Calculated properties

Y2Pd3AuAl4 (space group P-4m2) by r²SCAN -> number of electrons in occupied 3p states per Al atom 2.3, normalized first moment of the occupied Al 3p projected density of states about E_F -2.94 eV
In4La3Mg2 (space group C2/m, monoclinic) by r²SCAN -> number of electrons in occupied 5d states per La atom 2.3, normalized first moment of the occupied La 5d projected density of states about E_F -1.54 eV, number of electrons in occupied 4f states per La atom 0.1, normalized first moment of the occupied La 4f projected density of states about E_F -0.99 eV, number of electrons in occupied 5s states per In atom 1.2, normalized first moment of the occupied In 5s projected density of states about E_F -5.51 eV
Ag2BaZn3 (space group P6/mmm, hexagonal) by r²SCAN -> number of electrons in occupied 5p states per Ba atom 6.0, normalized first moment of the occupied Ba 5p projected density of states about E_F -13.67 eV, number of electrons in occupied 4d states per Ag atom 9.9, normalized first moment of the occupied Ag 4d projected density of states about E_F -5.15 eV, number of electrons in occupied 3d states per Zn atom 10, normalized first moment of the occupied Zn 3d projected density of states about E_F -7.47 eV
O7Rb3ScSi2 (space group P6_3/mmc, hexagonal) by r²SCAN -> number of electrons in occupied 4p states per Rb atom 5.9, occupied Rb 4p band center relative to the valence band maximum -9.07 eV, number of electrons in occupied 3d states per Sc atom 1.2, occupied Sc 3d band center relative to the valence band maximum -2.82 eV, number of electrons in occupied 3p states per Si atom 0.9, occupied Si 3p band center relative to the valence band maximum -4.01 eV
CoNiO6Pu (space group P-31c, trigonal) by r²SCAN+U -> number of electrons in occupied 5f states per Pu atom 4.7, occupied Pu 5f band center relative to the valence band maximum -2.36 eV, number of electrons in occupied 2p states per O atom 4.6, occupied O 2p band center relative to the valence band maximum -3.23 eV
NbO4Zr (space group P2_1/c, monoclinic) by r²SCAN -> number of electrons in occupied 4d states per Zr atom 1.7, normalized first moment of the occupied Zr 4d projected density of states about E_F -6.34 eV, number of electrons in occupied 4d states per Nb atom 2.7, normalized first moment of the occupied Nb 4d projected density of states about E_F -5.08 eV, number of electrons in occupied 2p states per O atom 4.9, normalized first moment of the occupied O 2p projected density of states about E_F -5.47 eV
BaMn2O4 (space group P2_1/m, monoclinic) by r²SCAN+U -> number of electrons in occupied 5p states per Ba atom 5.9, occupied Ba 5p band center relative to the valence band maximum -12.10 eV, number of electrons in occupied 3d states per Mn atom 4.9, occupied Mn 3d band center relative to the valence band maximum -3.74 eV, number of electrons in occupied 2p states per O atom 5.1, occupied O 2p band center relative to the valence band maximum -3.38 eV
LaPdSi3 (space group I4mm, tetragonal) by r²SCAN -> number of electrons in occupied 5d states per La atom 2.2, normalized first moment of the occupied La 5d projected density of states about E_F -3.42 eV, number of electrons in occupied 4f states per La atom 0.2, normalized first moment of the occupied La 4f projected density of states about E_F -1.88 eV, number of electrons in occupied 4d states per Pd atom 9.2, normalized first moment of the occupied Pd 4d projected density of states about E_F -4.55 eV
YSb3Te6 (space group P21/m) by r²SCAN+rVV10 -> number of electrons in occupied 5p states per Te atom 4.3, occupied Te 5p band center relative to the valence band maximum -2.77 eV
Ge4Rh5Sr2 (space group Fmmm, orthorhombic) by r²SCAN -> number of electrons in occupied 4d states per Rh atom 8.5, normalized first moment of the occupied Rh 4d projected density of states about E_F -2.78 eV, number of electrons in occupied 4s states per Ge atom 1.5, normalized first moment of the occupied Ge 4s projected density of states about E_F -9.41 eV, number of electrons in occupied 4p states per Ge atom 2.8, normalized first moment of the occupied Ge 4p projected density of states about E_F -3.76 eV
K2O8Ru3 (space group C2/m, monoclinic) by r²SCAN -> number of electrons in occupied 3p states per K atom 6.0, occupied K 3p band center relative to the valence band maximum -12.68 eV, number of electrons in occupied 4d states per Ru atom 5.7, occupied Ru 4d band center relative to the valence band maximum -4.15 eV, number of electrons in occupied 2p states per O atom 4.8, occupied O 2p band center relative to the valence band maximum -4.00 eV
Li2MnSe4V (space group P2/m, monoclinic) by r²SCAN -> number of electrons in occupied 3d states per Mn atom 5.3, normalized first moment of the occupied Mn 3d projected density of states about E_F -3.49 eV, number of electrons in occupied 3d states per V atom 3.6, normalized first moment of the occupied V 3d projected density of states about E_F -1.94 eV, number of electrons in occupied 4p states per Se atom 4.9, normalized first moment of the occupied Se 4p projected density of states about E_F -3.06 eV
C9H8Br2O3 (space group P21) by r²SCAN+rVV10 -> number of electrons in occupied 2p states per C atom 2.6, occupied C 2p band center relative to the valence band maximum -5.12 eV, number of electrons in occupied 1s states per H atom 0.6, occupied H 1s band center relative to the valence band maximum -5.26 eV, number of electrons in occupied 2p states per O atom 4.5, occupied O 2p band center relative to the valence band maximum -3.81 eV
AuCNTi3 (space group P-3m1, trigonal) by r²SCAN -> number of electrons in occupied 2p states per N atom 4.2, normalized first moment of the occupied N 2p projected density of states about E_F -5.69 eV
half-Heusler FeTeZr by r²SCAN -> number of electrons in occupied 5p states per Te atom 4.2, occupied Te 5p band center relative to the valence band maximum -4.87 eV
AgO6ScSe2 (space group Pnma, orthorhombic) by r²SCAN -> number of electrons in occupied 2p states per O atom 4.9, occupied O 2p band center relative to the valence band maximum -2.89 eV
Cr3GaRh4 (space group I4/mmm, tetragonal) by r²SCAN -> number of electrons in occupied 4p states per Ga atom 2.3, normalized first moment of the occupied Ga 4p projected density of states about E_F -3.71 eV
Al2CaGa4 (space group Cmcm, orthorhombic) by r²SCAN -> number of electrons in occupied 4s states per Ga atom 1.0, normalized first moment of the occupied Ga 4s projected density of states about E_F -7.05 eV, number of electrons in occupied 4p states per Ga atom 2.4, normalized first moment of the occupied Ga 4p projected density of states about E_F -3.51 eV, number of electrons in occupied 3p states per Al atom 2.0, normalized first moment of the occupied Al 3p projected density of states about E_F -3.71 eV
Cs3O8TlV2 (space group P-3m1, trigonal) by r²SCAN -> number of electrons in occupied 5p states per Cs atom 5.9, occupied Cs 5p band center relative to the valence band maximum -6.26 eV, number of electrons in occupied 6s states per Tl atom 0.7, occupied Tl 6s band center relative to the valence band maximum -5.47 eV, number of electrons in occupied 6p states per Tl atom 0.7, occupied Tl 6p band center relative to the valence band maximum -3.39 eV
BiPd3Sb (space group C2/m, monoclinic) by r²SCAN -> number of electrons in occupied 5s states per Sb atom 1.6, normalized first moment of the occupied Sb 5s projected density of states about E_F -10.02 eV, number of electrons in occupied 5p states per Sb atom 3.2, normalized first moment of the occupied Sb 5p projected density of states about E_F -4.14 eV
CMoNb (space group Fdd2, orthorhombic) by r²SCAN -> number of electrons in occupied 4d states per Nb atom 4.1, normalized first moment of the occupied Nb 4d projected density of states about E_F -3.03 eV, number of electrons in occupied 4d states per Mo atom 5.0, normalized first moment of the occupied Mo 4d projected density of states about E_F -3.10 eV, number of electrons in occupied 2p states per C atom 3.2, normalized first moment of the occupied C 2p projected density of states about E_F -4.81 eV
BaBr5Cs2In (space group Cmc2_1, orthorhombic) by r²SCAN+rVV10 -> number of electrons in occupied 5p states per Cs atom 6.0, occupied Cs 5p band center relative to the valence band maximum -8.18 eV, number of electrons in occupied 5p states per Ba atom 6.0, occupied Ba 5p band center relative to the valence band maximum -12.62 eV, number of electrons in occupied 5s states per In atom 1.9, occupied In 5s band center relative to the valence band maximum -2.84 eV
BrLa4P2Se (space group P2/m, monoclinic) by r²SCAN+rVV10 -> number of electrons in occupied 4p states per Se atom 4.6, normalized first moment of the occupied Se 4p projected density of states about E_F -4.12 eV, number of electrons in occupied 4p states per Br atom 5.2, normalized first moment of the occupied Br 4p projected density of states about E_F -6.44 eV
FeGa2Rh (space group P4/mmm, tetragonal) by r²SCAN -> number of electrons in occupied 3d states per Fe atom 6.9, normalized first moment of the occupied Fe 3d projected density of states about E_F -2.41 eV, number of electrons in occupied 4d states per Rh atom 8.4, normalized first moment of the occupied Rh 4d projected density of states about E_F -2.97 eV, number of electrons in occupied 4s states per Ga atom 1.0, normalized first moment of the occupied Ga 4s projected density of states about E_F -7.83 eV